DFT results

Q: What does r2SCAN meta-GGA give for NaYbP2O7 [P21/c]?
A: The effective valence band density of states (300 K) is 1.5e+21 cm⁻³, the E(VB) − E(VB−1) in the spin channel of the valence-band maximum is 0.00 eV and the ΔE to VB top of opposite spin is 0.37 eV.

Task: estimate the r2SCAN meta-GGA result for TbAgPb [P63mc].
Answer: G-modulus 38.8 GPa, elastic modulus (E) 98.6 GPa, Poisson's ratio 0.27, density ρ 10.6 g/cc, modulus of hydrostatic compression 70.4 GPa and universal anisotropy index (5G_V/GR + KV/KR − 6) 0.23

Q: What does r2SCAN with spin–orbit coupling give for V2Cr2Al [R-3m]?
A: The magnetic anisotropy constant K is -0.72 MJ/m³ and the E_MCA is -0.076 meV per magnetic atom.

Task: estimate the r2SCAN+rVV10 result for AgMgIn2Te4 [Fmm2].
Answer: Re(ε) at 633 nm 8.1 and imaginary relative permittivity (2nk) at 633 nm 3.0

Q: What does r2SCAN meta-GGA give for Pd2PtGa2 [Cmc21]?
A: The N(EF) including spin-orbit coupling is 0.31 per eV per atom.

Q: What does r2SCAN meta-GGA give for K2ZnSb(SH)S3 [P-1]?
A: The elastic stiffness C24 is -0.8 GPa, the elastic stiffness C25 is -0.1 GPa, the elastic stiffness C26 is -1.8 GPa, the elastic stiffness C34 is 1.0 GPa, the elastic stiffness C35 is 0.8 GPa and the elastic stiffness C36 is -0.2 GPa.

Task: estimate the r2SCAN meta-GGA result for MgAgSb [I-4c2].
Answer: E_hull 23 meV atom⁻¹, cohesive energy Ec 2.64 eV per atom, density ρ 6.27 g/cc and energy of formation including the spin-orbit interaction -0.264 eV per atom

Q: What does r2SCAN meta-GGA give for CaCu2(P2O7)2 [P-1]?
A: The electron effective mass mn* (density of states) is 12 m₀, the conduction band effective density of states Nc at room temperature is 1.1e+21 cm⁻³, the energy difference between the first and second conduction bands is 0.00 eV, the effective mass (holes) is 8.8 m₀, the density of states effective mass of holes is 6.4 m₀ and the effective valence band density of states (300 K) is 4.1e+20 cm⁻³.

Q: What does r2SCAN meta-GGA give for K2IrCl5·H2O [Pnma]?
A: The band-gap shift per unit pressure is -61.4 meV/GPa, the computed ∂Eg/∂(ln V) is 1.08 eV, the computed V(∂Eg^dir/∂V) is 1.09 eV and the modulus of hydrostatic compression is 17.5 GPa.

Q: What does r2SCAN+rVV10 give for CLYC (Cs2LiYCl6)?
A: The elastic stiffness C11 is 42.4 GPa, the elastic stiffness C12 is 18.3 GPa and the elastic stiffness C44 is 16.6 GPa.

Q: What does r2SCAN meta-GGA give for Sc5Co2Au [I4/mcm]?
A: The Re(ε) at 633 nm is -3.4 and the imaginary relative permittivity (2nk) at 633 nm is 21.

Task: estimate the r2SCAN+rVV10 result for Mg(ClO2)2·6H2O [P42/nmc].
Answer: electron effective mass m* 2.40 m₀

Q: What does r2SCAN+U+rVV10 give for CuAl(SO4)2Cl·14H2O [P-1]?
A: The S 3p orbital occupancy per atom is 1.2, the normalized first moment of the occupied S 3p projected density of states about the VBM is -5.87 eV, the Cl 3p orbital occupancy per atom is 5.6, the normalized first moment of the occupied Cl 3p projected density of states about the VBM is -0.51 eV, the O 2p orbital occupancy per atom is 5.0 and the normalized first moment of the occupied O 2p projected density of states about the VBM is -3.63 eV.

Q: What does r2SCAN+rVV10 give for Na3YBi2Te6 [C2/m]?
A: The average Bader charge of Na is 0.85 e, the average Bader charge of Y is 1.88 e, the average Bader charge of Bi is 0.90 e and the average Bader charge of Te is -1.04 e.

Q: What does r2SCAN meta-GGA give for Ca2Zn2Al [Immm]?
A: The size of the Zn NMR quadrupolar coupling CQ is 8.34 MHz, the position of the highest-frequency peak in the zinc NQR spectrum is 2.31 MHz, the principal EFG component Vzz at the Al site is 1.56 ×10²¹ V/m², the (Vxx − Vyy)/Vzz at the Al site is 0.10, the size of the Al NMR quadrupolar coupling CQ is 5.52 MHz and the position of the highest-frequency peak in the aluminum NQR spectrum is 1.65 MHz.

Q: What does r2SCAN+U give for Y2MgMnO6 [P21/c]?
A: The mean local plus induced spin moment per Mn atom is 3 μB.

Q: What does r2SCAN+rVV10 give for Y2BrCl2 [C2/m]?
A: The effective mass of electrons along the crystallographic b axis is 0.92 m₀, the electron effective mass in a direction tilted 8 degrees from the c axis is 1.4 m₀ and the electron eff. mass (8° off the (100) normal) is 5.7 m₀.

Q: What does r2SCAN+rVV10 give for C12H9N3O2S [P-1]?
A: The ΔHf is -0.06 eV per atom.

Task: estimate the HSE06 hybrid DFT result for K2MnSnI6 [R-3].
Answer: computed direct gap Eg^dir 2.65 eV and computed energy gap including spin-orbit interaction 2.50 eV

Q: What does r2SCAN meta-GGA give for Cu15Al4Si [P4/mmm]?
A: The lightness in the CIE L*a*b* color space is 78, the a* is 16, the b* coordinate in CIELAB colour space is 4 and the C*ab is 17.

Q: What does r2SCAN meta-GGA give for Sr2ZrIrO6 [Fm-3m]?
A: The Re(ε) at 633 nm is 4.0 and the imaginary relative permittivity (2nk) at 633 nm is 0.06.

Task: estimate the r2SCAN meta-GGA result for Sc3Zr3RuTe2 [P-62m].
Answer: size of the Zr NMR quadrupolar coupling CQ 24.7 MHz, position of the highest-frequency peak in the zirconium NQR spectrum 7.22 MHz, principal EFG component Vzz at the Ru site 17.2 ×10²¹ V/m², (Vxx − Vyy)/Vzz at the Ru site 0.00, size of the Ru NMR quadrupolar coupling CQ 191 MHz and position of the highest-frequency peak in the ruthenium NQR spectrum 57.4 MHz

Q: What does r2SCAN meta-GGA give for Cs2BaNpF8 [I-4m2]?
A: The E_hull is 27 meV atom⁻¹, the cohesive energy Ec is 4.97 eV per atom, the density ρ is 5.40 g/cc and the energy of formation including the spin-orbit interaction is -3.735 eV per atom.

Q: What does r2SCAN+rVV10 give for CH3N2ORb [Pbca]?
A: The electron effective mass m* is 0.67 m₀.

Q: What does r2SCAN+U give for Ni2Fe3W(PO4)6 [R3]?
A: The elastic stiffness C15 is 1.9 GPa.

Task: estimate the r2SCAN meta-GGA result for Y4ZnInO [Cmcm].
Answer: width of the photon-energy range with hyperbolic dispersion 0.00 eV and ⟨ε2^inter⟩ (800–2500 nm) 33

Q: What does r2SCAN meta-GGA give for Zr6CuZn [Pm-3]?
A: The logarithmic derivative of the magnetic moment with respect to volume is 3.41 and the modulus of hydrostatic compression is 102 GPa.

Q: What does r2SCAN+rVV10 shifted to the HSE06 gap give for LiTeO2Br [P21/m]?
A: The lowest photon energy with direct absorption coefficient α_dir ≥ 1 μm⁻¹ is 3.88 eV, the computed E_onset − Eg is 0.36 eV, the lowest photon energy with direct absorption coefficient α_dir ≥ 10 μm⁻¹ is 3.91 eV, the optical absorption coefficient for vertical transitions at a wavelength of 589 nm is 0.00 per μm and the ideal solar cell efficiency for a 0.5 μm thick absorber with direct absorption only is 0.1 %.

Q: What does r2SCAN+U give for AgNiCo2F8 [Cmmm] (remark: elastically unstable)?
A: The elastic stiffness C44 is 25.3 GPa, the elastic stiffness C55 is -10.7 GPa and the elastic stiffness C66 is 11.7 GPa.

Task: estimate the r2SCAN meta-GGA result for orthorhombic AgSCN [Pnnm].
Answer: Pugh ratio (K/G) 2.93, longitudinal speed of sound 2.82 km/s, shear sound velocity 1.36 km/s, average sound velocity 1.53 km/s, Debye temperature θD 168 K and lower limit of lattice thermal conductivity 0.42 W/m-K

Task: estimate the r2SCAN meta-GGA result for MnCo8 [I4/mmm].
Answer: interband imaginary permittivity ε″ at 3 eV 17 and interband imaginary permittivity ε″ at 5 eV 5.0

Q: What does r2SCAN meta-GGA give for Zr5CoBi3 [P63/mcm]?
A: The size of the spin moment per cobalt atom with spin-orbit interaction included is 1.16 μB.